Calculated properties

With DFT-PBEsol, we obtain for the band of the O-H stretch of weakly hydrogen-bonded OH bonded to Si (the lower in wavenumber of 2 such; one mode per cell) at the reacting site before the step O-H* + O-MoCl4* → (O)2MoCl3* + HCl (earlier: MoCl5 binds at O-H and loses Cl as HCl) on amorphous SiO2 with 4.1 OH per nm² (1.5 nm² cell) (remark: not checked against measurements; one small patch, and a learned potential made the glass) a surface-normal component of the infrared intensity per cell of 170 km/mol.
Calculations on the band of the Ge-H stretch of GeH bonded to two Ge (one mode per cell) at the reacting site after the step GeH3* → GeH* + H2(g) (at two bonded surface atoms (Ge-GeH3 and Ge-H)) on otherwise H-covered Si(110) (1.3 nm² cell) with DFT-PBEsol (remark: not checked against measurements; the product may have lower forms; rough, from few k-points) yield an absolute IR intensity A per cell (E ∥ surface, both directions summed) of 330 km/mol.